First-principles data

We ran r²SCAN on an O atom (bonded to 2 Ga and 1 Zn at 1.86 to 2.00 Å) in amorphous InGaZnO4 with a low mass density of 5.53 g cm⁻³ (melt-quench model no. 2, without defects) (remark: such values missed their lab check; a learned potential made the glass) and found that its oxygen-17 quadrupolar coupling C_Q is 4.28 MHz and its ηQ is 0.61. We ran HSE06 (partly with r2SCAN force constants) + T-matrix and Boltzmann transport on zinc-site silicon in wurtzite ZnO (q = +2, defect density 1×10²⁰ cm⁻³, without phonon-carrier scattering, orientational average) (remark: the same calculation in r2SCAN missed its lab check on dopants that give free carriers; the defect's scattering is probably a little low) and found that its lattice thermal conductivity at 300 K with a boundary scattering length of 20 nm is 8.62 W m-1 K-1, its lattice thermal conductivity at 300 K with a boundary scattering length of 100 nm is 15.7 W m-1 K-1 and its lattice thermal conductivity at 300 K with a boundary scattering length of 1000 nm is 26.5 W m-1 K-1. We ran harmonic transition-state theory on r2SCAN+rVV10//rev-vdW-DF2 on the decomposition of surface-bound PH3 to surface-bound PH2 and hydrogen adatom on Mo(110) (remark: the same calculation in rev-vdW-DF2 missed its lab check on barriers; no saddle, as the path falls straight to the products; a reactant or product has no intact minimum; further bonds break past the saddle) and found that its log10 kb (s⁻¹ per site, unit coverages) at 300 °C is 2.7. We ran HSE06 on r2SCAN geometries on an O atom (bonded to 1 Ga and 3 Zn; to 1 Ga and 2 Zn without the defect; 2.72 Å from the defect) at interstitial H (charge -1; as H on metal; nearest metals Ga at 1.6 Å, Zn at 2.0 Å, Ga at 2.6 Å, Ga at 2.9 Å and Ga at 3.0 Å) in amorphous 1:3:2 indium-gallium-zinc oxide (remark: such values missed their lab check; a learned potential made the glass; usually not the lowest form at this charge) and found that its oxygen-17 quadrupolar coupling C_Q is 3.43 MHz.